Computed values

## Zr2CoGa [P2_1/m]
LDA results
remark: doubtful: it includes the strain energy of another functional's geometry
formation energy: -0.48 eV per atom

## ordered Mg0.5Cd0.25Zn0.25Te [Cm]
HSEsol results
electron effective mass: 0.16 electron masses

## Ru7B3 [P63mc]
PBEsol results
density of states within about 0.4 eV of the Fermi level: 0.857 states/eV per atom

## WCr2PtN [P4/mmm], C_i (q = 0) defect, 40-atom supercell, elemental reference states
PBEsol results
remark: doubtful: the cells may be in different spin or electronic states, so their differences needn't come from the stated change
formation energy: 0.40 eV

## CaPdCuGa2 [I-4m2]
LDA results
remark: without LO-TO splitting
highest zone-center phonon: 236 cm⁻¹

## Ta4Pt [I4/m], (100) surface, 10.6 Å film
HSE06 results
density of states within about 0.2 eV of the Fermi level: 0.571 states/eV per atom

## YZr2N3 [I4/mmm]
PBEsol results
density of states within about 0.2 eV of the Fermi level: 0.266 states/eV per atom

## Pt2NiAg [R-3m], (11-20) surface, 6.8 Å film
HSE06 results
remark: doubtful: it includes the strain energy of another functional's geometry
surface energy: 1.68 J/m²